Computed values

formula  space group  case  theory  result  observed
FeMg₃Si₅V₉  P6̄2m, No. 189  -  GGA-PBE  a 6.617 Å; unit-cell parameter c 6.979 Å  -
AlIn₃P₄  Cm, No. 8  -1.6% uniaxial strain parallel to [001]  r²SCAN  a 13.63 Å; lattice constant b 4.118 Å; unit-cell parameter c 6.983 Å; theoretical density 4.266 g/cm^3; mean nearest-neighbor separation 2.451 Å; distance from aluminum to the closest atom in its first coordination shell 2.364 Å  -
NaLi2CuTiSe4  P-42m  at 2 GPa  GGA-PBE  a 6.140 Å; unit-cell parameter c 5.646 Å; theoretical density 3.622 g/cm^3; mean nearest-neighbor separation 2.477 Å; distance from lithium to the closest atom in its first coordination shell 2.566 Å; largest Li–ligand distance in the first coordination shell 2.566 Å  -
thiospinel FeNi₂S₄  -  -0.75% equibiaxial strain in (111)  GGA-PBEsol  a 9.224 Å; theoretical density 5.104 g/cm^3; mean nearest-neighbor separation 2.130 Å; distance from iron to the closest atom in its first coordination shell 2.079 Å; largest Fe–ligand distance in the first coordination shell 2.080 Å; perpendicular strain ε⊥ along the (111) normal 0.841 %  unstrained FeNi2S4 (violarite, spinel type, Fd-3m): density = 4.725 g/cm³ (298 K, X-ray diffraction); unstrained FeNi2S4 (cubic, Fd-3m): a = 9.464 Å